DFT results

Crystal, Symmetry, Method, Result
Fe7Rh, "Fm-3m, No. 225", WC, total magnetic moment per atom 2.38 μB/atom
BiAsTe3, "R3m, No. 160", r2SCAN+D3(BJ), average volume per atom 31.3 A^3/atom